First-principles data

hydroxylated monoclinic ZrO2(-111), with 4.5 bridging OH per nm², reaction O-H* + Ta(NMe2)5 → O-Ta(NMe2)4* + HNMe2 (first ligand exchange), calculated in a cell of 1.33 square nanometers
functional: rev-vdW-DF2//r2SCAN+rVV10
remark: r2SCAN+rVV10 missed its lab check on barriers; the path ends above the lowest product, and the step's own rise may be far lower
overall energy barrier including desorption (largest rise from any state to a subsequent one): 0.76 eV

Mn substituting for Si at the (011) twin boundary in MnP-type NiSi, 3.01 solute atoms per nm²
functional: r2SCAN + Landauer transport
remark: this method missed its lab check on pure metals' clean boundaries; the solute hardly binds there; the solute's site lies off the boundary plane; the solute changed the boundary's structure; what a magnetic solute adds depends strongly on the functional; may not be converged
spin-up areal resistance: 4.85 fΩ m²
spin-down specific resistance: 4.31 fΩ m²

gaseous MgCp(OtBu), name: (tert-butoxo)(cyclopentadienyl)magnesium
functional: ωB97X-D3(BJ)
q_Hirshfeld(Mg): 0.60 e
Hirshfeld charge on the Cp ligand: -0.20 e
Hirshfeld charge on the tert-butoxide ligand: -0.40 e

F-terminated m-HfO2(-111) (18.3 F nm⁻²), ligand transfer F* + SiH4 → H* + SiH3F, which hands H to a top Hf atom (originally bonded to 5 F and 3 O), simulation cell with a 1.31 nm² cross-section parallel to the surface
functional: rev-vdW-DF2//r2SCAN+rVV10
remark: not checked against measurements; the starting site has a lower form; the surface is metastable, as it has a lower form
reactant adsorption energy before reaction (negative means binding): -0.20 eV
reaction energy from the separated reactants to the adsorbed products, before desorption: 0.82 eV
overall reaction energy for the lowest-energy surface structure found, separated reactants to separated products: 0.56 eV

amorphous In-Zn-O with In:Zn = 1:5, Zn atom (bonded to 4 O; 2.51 Å from the defect) at interstitial H (charge -1; as a hydroxyl; nearest metals Zn at 2.5 Å, Zn at 2.5 Å, Zn at 2.6 Å, Zn at 2.7 Å and In at 2.9 Å)
functional: HSE06 on r2SCAN geometries
remark: such values missed their lab check; a learned potential made the glass; it may ionize in a larger cell; metals trap two of the electrons, and in HSE06 such forms are almost never as stable as charge +1; includes a lasting rearrangement of the glass
C_Q(⁶⁷Zn): 21.0 MHz

tetragonal SrTiO3 in I4/mcm, Al on Ti's site next to a vacancy of O, charge +2, spin 1/2, on the O site with 4 Sr and 2 Ti at a mean 2.49 Å, about C1 symmetry, nucleus: O with 1 Al at 1.85 Å, 1 Ti at 2.28 Å and 4 Sr at 2.70 to 2.93 Å, with the most spin, mean of 2 alike
functional: HSE
remark: some of the distortion may be the host's own
Np↑ − Np↓ in the atom's PAW sphere: 0.404 electrons

H⁺ release from aqueous [Fe(C6H5O2)(H2O)4]⁺ to form dissolved [Fe(C6H4O2)(H2O)4], ligand, in any protonation state: catecholate
functional: ωB97M-V/SMD//B3LYP-D4 with no outer waters and a literature proton hydration energy
remark: this method missed its lab check; the method's mean absolute error on like measurements is 4.1 log units
−log₁₀ Ka (T = 25 °C): 7.1
standard free energy of reaction (ΔG°_r, 25 °C): 40.6 kJ/mol

Ge4SeS3 in P-1, #2, K at an interstitial site, chemically ordered alloy
functional: r2SCAN+rVV10
remark: the guest may have taken a host atom's site; this charge state isn't settled
r_min(K–S), charge state q = +1: 2.96 Å
r_min(K–S), charge state q = 0: 3.00 Å
r_min(K–S), charge state q = -1: 3.01 Å

the reaction Ni(iPr-amd)2* + H* → Ni(iPr-amd)* + HiPr-amd* on Al-terminated Ni2Al3(10-11), HiPr-amd: N,N'-diisopropylacetamidine, iPr-amd: N,N'-diisopropylacetamidinate
functional: r2SCAN+rVV10//rev-vdW-DF2
remark: this method puts whole depositions too far uphill
surface reaction energy ΔE, each adsorbate in its own cell: -0.71 eV

amorphous Ga-Zn-O with Ga:Zn = 5:1, O atom (bonded to 3 Ga; 3.53 Å from the defect) at an O vacancy (charge 0; the missing O was bonded to 2 Ga and 1 Zn; nearest metals Zn at 1.6 Å, Ga at 1.7 Å, Ga at 1.7 Å, Ga at 3.2 Å and Ga at 3.7 Å)
functional: r²SCAN
remark: such values missed their lab check; a learned potential made the glass
C_Q (e²qQ/h) of ¹⁷O: 4.98 MHz
quadrupole asymmetry parameter η: 0.02

hydrogen-free a-SiOC containing 9 at.% carbon (Si42C10O64 cell), reaction Si-O + HBr → Si-Br + H-O of one molecule with one Si-O bond, for the bond with the lowest-lying transition state identified
functional: r2SCAN+rVV10
remark: barely checked against measurements; the glass is a bond-switching model; probably about 0.2 eV too low, to judge by coupled cluster on molecules
activation energy Ea from the lowest-energy pre-reaction state at the bond: 0.52 eV

clean (10-10)-oriented GaN surface, Si atom (in SiH3; bonded to 3 H, and to N of the surface) of reacted SiH4 (split into SiH3 (on N) and H (on Ga)), coverage 1.01 × 10¹⁴ cm⁻²
functional: r2SCAN+rVV10
remark: other products may be lower
shortest Si–H bond length: 1.48 Å
maximum Si–H bond length: 1.55 Å
d(Si–N_surf): 1.73 Å
perpendicular height above the outermost heavy atom of the adsorbate-free substrate: 1.6 Å

the gas-phase abstraction SiH(CH3)3 + CF3 → SiH(CH2)(CH3)2 + CHF3
functional: transition-state theory with Eckart tunneling on ωB97M-V//ωB97X-D3(BJ)
log10 k at 100 °C (high-pressure limit, k in cm³ molecule⁻¹ s⁻¹): -17.8
log10 k at 200 °C (high-pressure limit, k in cm³ molecule⁻¹ s⁻¹): -17.1
log10 k at 300 °C (high-pressure limit, k in cm³ molecule⁻¹ s⁻¹): -16.6
log10 k at 400 °C (high-pressure limit, k in cm³ molecule⁻¹ s⁻¹): -16.2

amorphous In-Ga-Zn oxide (In:Ga:Zn = 4:2:3), O atom (bonded to 3 In and 1 Ga; 3.77 Å from the defect) at an O vacancy holding one H (charge -1; as H on metal; the missing O was bonded to 3 In and 1 Zn; nearest metals In at 2.0 Å, In at 2.0 Å, Zn at 2.3 Å, In at 2.7 Å and Zn at 3.2 Å)
functional: r²SCAN
remark: such values missed their lab check; a learned potential made the glass; it may ionize in a larger cell; metals trap two of the electrons, and in HSE06 such forms are almost never as stable as charge +1
C_Q (e²qQ/h) of ¹⁷O: 3.01 MHz
quadrupole asymmetry parameter η: 0.63

reaction of adsorbed MoBr2 with adsorbed H to form adsorbed MoBr and adsorbed HBr on the Si-terminated (110) facet of Mo5Si3
functional: harmonic transition-state theory on rev-vdW-DF2
remark: this method missed its lab check on barriers; no saddle, and the path may rise further
lg(kf/s⁻¹) at 200 °C, site-normalised, unit coverages: -11.8
lg(kf/s⁻¹) at 300 °C, site-normalised, unit coverages: -7.2
lg(kf/s⁻¹) at 400 °C, site-normalised, unit coverages: -3.8
common logarithm of the rate constant of the back reaction in s⁻¹ per site, at 300 °C and unit coverages: 13.1

Ir(acac)3 adsorbed on Ir(211) precovered with 5.5 CO per nm², 1.82 nm² cell, acac: acetylacetonate
functional: RPBE//rev-vdW-DF2
remark: the same calculation in rev-vdW-DF2 missed its lab check on clean surfaces
adsorbate binding energy (negative = attractive): 2.07 eV
weakening of adsorption relative to the clean surface (positive if weaker): 2.41 eV